{"formula": "SnSiO₄", "sg": "Cmmm", "xc": "HSE06@PBE", "calculated band gap E_g [eV]": 3.73}
{"formula": "AlNiCoTi", "sg": "Pmmm", "xc": "MACE-MPA-0 (machine-learned potential)", "remark": "doubtful: it relaxed to a cell whose proportions differ from the given one's by over 8%", "compression modulus [GPa]": 168}
{"formula": "Sn₂GeSi₃N₈", "sg": "Pm", "case": "-2% biaxial strain in the (001) plane", "xc": "PBEsol", "V/N [Å^3/atom]": 12.3}
{"formula": "GaYN₂", "sg": "P4/mmm", "xc": "MACE-MPA-0 (machine-learned potential)", "c44 [GPa]": 76.25, "Poisson's ratio (Voigt–Reuss–Hill average)": 0.267, "longitudinal acoustic velocity (polycrystalline average) [km s⁻¹]": 6.735, "shear sound speed (polycrystalline) [km s⁻¹]": 3.798, "elastic-constant Debye temperature T_D [K]": 537.4}
{"formula": "Cr₂YLaO₆", "sg": "R3", "case": "at 5 GPa", "xc": "r²SCAN", "directionally averaged hole effective mass (harmonic mean) [m0]": 3.889, "largest on-site spin moment [μB]": 2.740}
{"formula": "Cd₅ZnSe₅Te", "sg": "Cm", "xc": "PET-MAD-S 1.6 (machine-learned potential)", "remark": "without LO-TO splitting", "highest phonon wavenumber at q = 0 (without LO–TO splitting) [cm⁻¹]": 205}
{"formula": "rhombohedral lanthanum aluminium oxide", "sg": "R-3c", "xc": "HSE06@PBE", "calculated minimum vertical band gap [eV]": 5.878, "experiment": "band gap 5.6 eV (perovskite)"}
{"formula": "cubic barium metatitanate", "case": "+2% biaxial strain in the (111) plane", "xc": "MACE-MPA-0+D3(BJ) (machine-learned potential)", "E_strained − E_unstrained [meV/atom]": 11.93, "average in-plane stress (σ_xx + σ_yy)/2 (tensile > 0) [GPa]": 7.157}